First-principles data

- monoclinic C14H14CoO7 (space group C2/c, #15): r2SCAN+rVV10 shifted to the HSE06 gap RI (long-wavelength limit) 1.73, ε∞ 2.99, RI at 589 nm 1.76, double refraction at long wavelengths 0.386, 589 nm birefringence 0.430, Abbe coefficient 30
- monoclinic Cl5 Pb2 Tl1 (space group P21/c, #14): r2SCAN shifted to the HSE06 gap + spin-orbit coupling RI (long-wavelength limit) 2.22, ε∞ 4.91, RI at 589 nm 2.32, double refraction at long wavelengths 0.035, 589 nm birefringence 0.041, Abbe coefficient 15
- C11H14BrNO2 (space group P-1): r2SCAN+rVV10 shifted to the HSE06 gap RI (long-wavelength limit) 1.73, ε∞ 3.00, RI at 589 nm 1.77, double refraction at long wavelengths 0.302, 589 nm birefringence 0.336, Abbe coefficient 27
- orthorhombic Ba2 Hf1 Se5 Zn1 (space group Cmc21, #36): r2SCAN+rVV10 shifted to the HSE06 gap RI (long-wavelength limit) 2.57, ε∞ 6.63, RI at 589 nm 2.80, double refraction at long wavelengths 0.167, 589 nm birefringence 0.211, direct absorption onset at α = 1 μm⁻¹ 1.89 eV
- Ba3Ga3N5 (space group P-1): r2SCAN shifted to the HSE06 gap RI (long-wavelength limit) 2.42, ε∞ 5.87, RI at 589 nm 2.58, double refraction at long wavelengths 0.087, 589 nm birefringence 0.133, direct absorption onset at α = 1 μm⁻¹ 2.64 eV
- tetragonal Co1 Mg6 O8 Zn1 (space group P4/mmm, #123): r2SCAN+U shifted to the HSE06 gap RI (long-wavelength limit) 1.80, ε∞ 3.23, RI at 589 nm 1.82, double refraction at long wavelengths 0.004, 589 nm birefringence 0.005, Abbe coefficient 47
- cubic Ba1 La1 Mg1 O6 Sb1 (space group F-43m, #216): r2SCAN shifted to the HSE06 gap RI (long-wavelength limit) 1.96, ε∞ 3.85, RI at 589 nm 2.00, Abbe coefficient 42, direct absorption onset at α = 1 μm⁻¹ 5.26 eV, calculated optical absorption onset relative to Eg 0.02 eV
- triclinic Cl14 K1 Zr1 (space group P1, #1): r2SCAN+rVV10 shifted to the HSE06 gap RI (long-wavelength limit) 1.88, ε∞ 3.53, RI at 589 nm 1.94, double refraction at long wavelengths 0.463, 589 nm birefringence 0.640, direct absorption onset at α = 1 μm⁻¹ 1.61 eV